Within r²SCAN, a (102̄) slab of Pb₅Bi₂S₈ (C2/m) is found to have a surface energy per unit area of 0.3 J/m². CuGeAsTe (R3m) was studied in r2SCAN+rVV10 (remark: with most of the surface rearranged), where its elongation of the equilibrium crystal habit equals 1.27, its flatness of the minimum-surface-energy crystal shape equals 1, its surface area fraction of the dominant form on the equilibrium crystal shape equals 60 %, its weighted surface energy γ̄ (Wulff shape) equals 0.50 J/m², its formation energy ΔEf for a 5 nm crystallite equals 0.060 eV atom⁻¹ and its sphericity of the equilibrium crystal shape equals 0.91. Within r2SCAN+rVV10, AgSbSe₃ (C2/m) is found to have a magnetization M of 0.0 μB/atom. Zr26FeP27 (Fm-3m) was studied in PBEsol, where its shear elastic modulus equals 80 GPa and its tensile modulus equals 202 GPa. spinel AlV₂O₄ (Fd3̄m) was studied in r²SCAN, where its calculated band gap equals 0.0 eV. A (112̄0) slab of Gd₃WO₆(BO₃) (P6₃) was studied in r²SCAN, where its ionisation energy equals 5.4 eV. Within r²SCAN, Hf6Fe16Si7 (Fm-3m) is found to have an average volume per atom of 13 Å³ per atom. LaLu₆In₅O₁₈ (Cm) was studied in r2SCANh, where its calculated band gap equals 3.2 eV.